- the Si vacancy on Si-terminated C11b WSi2(112), top atoms shifted to the lowest form found in the cut's own cell: r2SCAN (remark: not checked against measurements; may depend on the cell's size; this form of the face wouldn't be stable in equilibrium) Vineyard attempt frequency (across [11-1]) 3.3 THz, magnitude of the saddle's imaginary frequency (across [11-1]) 3.3 THz
- V_Pd at the Si-terminated (011) surface of MnP-type PdSi, ideal surface with the energetically preferred termination: r2SCAN (remark: not checked against measurements; its lowest form is Si vacancy plus Si on Pd's site; a lower path may exist; this ideal face wouldn't be stable in equilibrium) Vineyard attempt frequency (across [100]) 16 THz, magnitude of the saddle's imaginary frequency (across [100]) 2.4 THz
- missing silicon atom on the C11b MoSi₂(110) surface terminated by both molybdenum and silicon, bulk-terminated surface: r2SCAN (remark: not checked against measurements; this ideal face wouldn't be stable in equilibrium) Vineyard attempt frequency (across [-110]) 11 THz, magnitude of the saddle's imaginary frequency (across [-110]) 2.1 THz